trigonal TaHf₂S₅Se in P3m1, trigonal by PBE+D3(BJ) => ΔHf -1.44 eV atom⁻¹
rhombohedral SnCrO₃ in R3, rhombohedral by DFT (PBEsol) (remark: not the ground state) => ΔHf -1.62 eV atom⁻¹
Ti3CN2 in C2/m by PET-OMAD-S (machine-learned potential) => ΔHf -1.66 eV atom⁻¹
VMoTe2 in P-3m1 by MACE-MPA-0 (machine-learned potential) => ΔHf 0.06 eV atom⁻¹
monoclinic MoWN₂ in Cm, monoclinic by DFT (LDA) => ΔHf -0.75 eV atom⁻¹
SnZn6SeTe6 in Cm by PET-OMAD-S (machine-learned potential) => ΔHf -0.33 eV atom⁻¹
monoclinic SnCu₂Ag in Pm, monoclinic by DFT (PBE) => ΔHf 0.04 eV atom⁻¹
SnGeTe₂, 2D sheet by rev-vdW-DF2 => ΔHf -0.09 eV atom⁻¹